HfTaTi₂Se₈ (Cm), neutral native Se interstitial (Seᵢ), vs. pure elements, 36 atoms/cell; rVV10; formation energy 2.1 eV
Ga₂AsSb (P2₁), neutral vacant Sb site (VSb), vs. pure elements, 32 atoms/cell; MACE-MPA-0 (machine-learned potential); formation energy 0.4 eV
Ba₆Mg₂In (Fmmm), neutral vacant Ba site (VBa) (next to 9 Ba, 1 In and 3 Mg), vs. pure elements, 27 atoms/cell; MACE-MPA-0 (machine-learned potential); formation energy 1.1 eV
YLuF₆ (Fm3̄m), neutral native Y interstitial (Yᵢ), vs. pure elements, 32 atoms/cell; SevenNet-0 (machine-learned potential); formation energy 3.3 eV